Simulation summary

With r2SCAN, we obtain for K$_{3}$Na$_{2}$TeO$_{6}$ (space group No. 12) an E$_{f}$ of -1.52 eV/atom.

With r2SCAN, we obtain for Sr4BiPt4O11 (space group P-1) an E$_{f}$ of -1.77 eV/atom.

Calculations on Y$_{2}$TiIr$_{3}$ (space group No. 194) with r2SCAN yield an E$_{f}$ of -0.98 eV/atom.

Calculations on Rb$_{3}$BiNp$_{2}$O$_{9}$ (space group No. 164) with r2SCAN yield an E$_{f}$ of -2.52 eV/atom.